Simulation summary

Task: estimate the BLYP result for ordered PbZnSe0.5S0.5Te (Pm).
Answer: calculated electronic band gap 0.93 eV